Calculated properties

TiN(100) (clean surface), Mo(C6H6)2 adsorbed on a full inhibitor layer of acetylacetone (enol) (bound by Hacac → C5H7O2* + ½ H2; 3.4 per nm²), less one molecule per cell,, slab cell with a surface area of 1.78 nm²; transition-state theory on r²SCAN+rVV10 (remark: not checked against measurements; a structure isn't fully relaxed; its electronic state is in doubt; with estimated vibrations); kB T² d ln k_des/dT for molecular desorption at 250 °C 0.41 eV; log10 of the attempt frequency for molecular desorption in s⁻¹ at 250 °C 16.4; log10 of the molecular desorption rate constant in s⁻¹ at 150 °C 11.5; log10 of the molecular desorption rate constant in s⁻¹ at 250 °C 12.4; log10 of the molecular desorption rate constant in s⁻¹ at 350 °C 13.1
bare tungsten(110), isopropoxodimethylaluminium adsorbed on a full inhibitor layer of (dimethylamino)trimethylsilane (bound by SiMe3(NMe2) → SiC5H14N* + ½ H2; 2.0 per nm²), slab cell with a surface area of 1.48 nm²; transition-state theory on optB88-vdW//r²SCAN+rVV10 (remark: not checked against measurements; with estimated vibrations); kB T² d ln k_des/dT for molecular desorption at 250 °C 0.57 eV; log10 of the molecular desorption rate constant in s⁻¹ at 150 °C 10.8; log10 of the molecular desorption rate constant in s⁻¹ at 250 °C 12.1; log10 of the molecular desorption rate constant in s⁻¹ at 350 °C 13.0
amorphous Si3N4 with 4.3 NH2 and 4.3 NH per nm², (1-ethyl-1,4-cyclohexadiene)(ethylbenzene)ruthenium adsorbed, 1.16 nm² cell; transition-state theory on HSE06-D3(BJ)//r²SCAN+rVV10 (remark: not checked against measurements; crowded by its periodic images; one patch of a glass that a learned potential made; the slab has a lower form); kB T² d ln k_des/dT for molecular desorption at 250 °C 1.05 eV; log10 of the molecular desorption rate constant in s⁻¹ at 150 °C 5.7; log10 of the molecular desorption rate constant in s⁻¹ at 250 °C 8.1; log10 of the molecular desorption rate constant in s⁻¹ at 350 °C 9.7; log10 of the molecular desorption rate constant in s⁻¹ at 450 °C 10.8
amorphous TiO2 film surface with an areal OH density of 4.1/nm², H2O adsorbed on a full inhibitor layer of butylphosphonic acid (bound by BuPO3H2 + OH* → PC4H10O3* + H2O; 3.4 per nm²), slab cell with a surface area of 1.46 nm²; transition-state theory on rev-vdW-DF2//r²SCAN+rVV10 (remark: r2SCAN+rVV10 missed its lab check on layers' densities and losses; one patch of a glass that a learned potential made); kB T² d ln k_des/dT for molecular desorption at 250 °C 0.55 eV; log10 of the molecular desorption rate constant in s⁻¹ at 150 °C 9.5; log10 of the molecular desorption rate constant in s⁻¹ at 250 °C 10.7; log10 of the molecular desorption rate constant in s⁻¹ at 350 °C 11.5; log10 of the molecular desorption rate constant in s⁻¹ at 450 °C 12.1
amorphous SiO2 film surface with an areal OH density of 4.1/nm², H2O adsorbed on a full inhibitor layer of acetic acid (bound by AcOH + OH* → C2H3O2* + H2O; 3.4 per nm²), slab cell with a surface area of 1.45 nm²; transition-state theory on HSE06-D3(BJ)//r²SCAN+rVV10 (remark: r2SCAN+rVV10 missed its lab check on layers' densities and losses; one patch of a glass that a learned potential made; the slab has a lower form); kB T² d ln k_des/dT for molecular desorption at 250 °C 0.42 eV; log10 of the molecular desorption rate constant in s⁻¹ at 150 °C 11.0; log10 of the molecular desorption rate constant in s⁻¹ at 250 °C 12.0; log10 of the molecular desorption rate constant in s⁻¹ at 350 °C 12.7; log10 of the molecular desorption rate constant in s⁻¹ at 450 °C 13.1
amorphous Ta2O5 film surface with an areal OH density of 4.7/nm², tetrakis(dimethylamido)hafnium adsorbed on a full inhibitor layer of butylphosphonic acid (bound by BuPO3H2 + OH* → PC4H10O3* + H2O; 4.7 per nm²), less one molecule per cell,, slab cell with a surface area of 1.27 nm²; transition-state theory on optB88-vdW//r²SCAN+rVV10 (remark: not checked against measurements; one patch of a glass that a learned potential made; the reference layer relaxed to a lower form; the slab has a lower form; with estimated vibrations); kB T² d ln k_des/dT for molecular desorption at 250 °C 1.08 eV; log10 of the molecular desorption rate constant in s⁻¹ at 150 °C 6.2; log10 of the molecular desorption rate constant in s⁻¹ at 250 °C 8.7; log10 of the molecular desorption rate constant in s⁻¹ at 350 °C 10.3
Cu2O(100) with 5.6 bridging OH per nm² (a model of copper's native oxide), (dimethylamino)trimethylsilane adsorbed, 1.43 nm² cell; transition-state theory on optB88-vdW//r²SCAN+rVV10 (remark: not checked against measurements); kB T² d ln k_des/dT for molecular desorption at 250 °C 0.95 eV; log10 of the molecular desorption rate constant in s⁻¹ at 150 °C 6.4; log10 of the molecular desorption rate constant in s⁻¹ at 250 °C 8.6; log10 of the molecular desorption rate constant in s⁻¹ at 350 °C 10.1; log10 of the molecular desorption rate constant in s⁻¹ at 450 °C 11.1
bare platinum(111), dicarbonyl(cyclopentadienyl)(ethyl)ruthenium adsorbed, slab cell with a surface area of 1.07 nm²; transition-state theory on rev-vdW-DF2//r²SCAN+rVV10 (remark: this method missed its lab check on desorption; its electronic state is in doubt); kB T² d ln k_des/dT for molecular desorption at 250 °C 2.07 eV; log10 of the molecular desorption rate constant in s⁻¹ at 150 °C -5.3; log10 of the molecular desorption rate constant in s⁻¹ at 250 °C -0.6; log10 of the molecular desorption rate constant in s⁻¹ at 350 °C 2.6; log10 of the molecular desorption rate constant in s⁻¹ at 450 °C 4.9
amorphous Al2O3 film surface with an areal OH density of 7.2/nm², (cyclopentadienyl)trimethoxohafnium adsorbed, slab cell with a surface area of 1.11 nm²; transition-state theory on r²SCAN+rVV10 (remark: not checked against measurements; one patch of a glass that a learned potential made; the slab has a lower form); kB T² d ln k_des/dT for molecular desorption at 250 °C 1.91 eV; log10 of the attempt frequency for molecular desorption in s⁻¹ at 250 °C 22.8; log10 of the molecular desorption rate constant in s⁻¹ at 150 °C 0.0; log10 of the molecular desorption rate constant in s⁻¹ at 250 °C 4.4; log10 of the molecular desorption rate constant in s⁻¹ at 350 °C 7.3; log10 of the molecular desorption rate constant in s⁻¹ at 450 °C 9.4
unpassivated (010)-oriented NiSi (Pnma axes, with b the smallest lattice constant), MoOCl4 adsorbed, slab cell with a surface area of 1.13 nm²; transition-state theory on optB88-vdW//r²SCAN+rVV10 (remark: not checked against measurements; the slab has a lower form); kB T² d ln k_des/dT for molecular desorption at 250 °C 3.61 eV; log10 of the molecular desorption rate constant in s⁻¹ at 150 °C -25.2; log10 of the molecular desorption rate constant in s⁻¹ at 250 °C -17.0; log10 of the molecular desorption rate constant in s⁻¹ at 350 °C -11.4; log10 of the molecular desorption rate constant in s⁻¹ at 450 °C -7.4
bare ruthenium(0001), (1,3-cyclohexadiene)(p-cymene)ruthenium adsorbed on a full inhibitor layer of aniline (bound by aniline → C6H6N* + ½ H2; 1.9 per nm²), less one molecule per cell,, slab cell with a surface area of 1.57 nm²; transition-state theory on optB88-vdW//r²SCAN+rVV10 (remark: not checked against measurements; crowded by its periodic images; with estimated vibrations); kB T² d ln k_des/dT for molecular desorption at 250 °C 2.35 eV; log10 of the molecular desorption rate constant in s⁻¹ at 150 °C -8.3; log10 of the molecular desorption rate constant in s⁻¹ at 250 °C -2.9; log10 of the molecular desorption rate constant in s⁻¹ at 350 °C 0.7
bare Mo(110), butanal adsorbed, 1.12 nm² cell; transition-state theory on optB88-vdW//r²SCAN+rVV10 (remark: not checked against measurements); kB T² d ln k_des/dT for molecular desorption at 250 °C 2.24 eV; log10 of the molecular desorption rate constant in s⁻¹ at 150 °C -8.0; log10 of the molecular desorption rate constant in s⁻¹ at 250 °C -2.9; log10 of the molecular desorption rate constant in s⁻¹ at 350 °C 0.6; log10 of the molecular desorption rate constant in s⁻¹ at 450 °C 3.0
hydroxylated m-ZrO2(-111), bridging OH coverage 4.5 nm⁻², MoCl5 adsorbed on a full inhibitor layer of bis(dimethylamino)dimethylsilane (bound by SiMe2(NMe2)2 + H* → SiC4H12N* + C2H7N; 2.3 per nm²), less one molecule per cell,, slab cell with a surface area of 1.33 nm²; transition-state theory on ωB97M-V//r²SCAN+rVV10 (remark: not checked against measurements; with estimated vibrations); kB T² d ln k_des/dT for molecular desorption at 400 °C 3.82 eV; log10 of the molecular desorption rate constant in s⁻¹ at 250 °C -19.1; log10 of the molecular desorption rate constant in s⁻¹ at 400 °C -10.8; log10 of the molecular desorption rate constant in s⁻¹ at 550 °C -5.6
amorphous HfO2 film surface with an areal OH density of 6.7/nm², H2O adsorbed on a full inhibitor layer of butanethiol (bound by BuSH + OH* → C4H9S* + H2O; 3.3 per nm²), slab cell with a surface area of 1.19 nm²; transition-state theory on HSE06-D3(BJ)//r²SCAN+rVV10 (remark: r2SCAN+rVV10 missed its lab check on layers' densities and losses; one patch of a glass that a learned potential made); kB T² d ln k_des/dT for molecular desorption at 250 °C 0.44 eV; log10 of the molecular desorption rate constant in s⁻¹ at 150 °C 10.9; log10 of the molecular desorption rate constant in s⁻¹ at 250 °C 11.9; log10 of the molecular desorption rate constant in s⁻¹ at 350 °C 12.6; log10 of the molecular desorption rate constant in s⁻¹ at 450 °C 13.1
bare iridium(111), aniline adsorbed, slab cell with a surface area of 1.02 nm²; transition-state theory on rev-vdW-DF2//r²SCAN+rVV10 (remark: this method missed its lab check on desorption); kB T² d ln k_des/dT for molecular desorption at 250 °C 2.37 eV; log10 of the molecular desorption rate constant in s⁻¹ at 150 °C -7.8; log10 of the molecular desorption rate constant in s⁻¹ at 250 °C -2.3; log10 of the molecular desorption rate constant in s⁻¹ at 350 °C 1.3; log10 of the molecular desorption rate constant in s⁻¹ at 450 °C 4.0
bare C54-TiSi2(001), MoO2Cl2 adsorbed on a full inhibitor layer of trimethoxy(propyl)silane (bound by Si(nPr)(OMe)3 → SiC5H13O2* + CH3O*; 1.3 per nm²), less one molecule per cell,, 1.57 nm² cell; transition-state theory on r²SCAN+rVV10 (remark: not checked against measurements; the slab has a lower form; with estimated vibrations); kB T² d ln k_des/dT for molecular desorption at 400 °C 4.95 eV; log10 of the attempt frequency for molecular desorption in s⁻¹ at 400 °C 17.9; log10 of the molecular desorption rate constant in s⁻¹ at 250 °C -29.9; log10 of the molecular desorption rate constant in s⁻¹ at 400 °C -19.2; log10 of the molecular desorption rate constant in s⁻¹ at 550 °C -12.4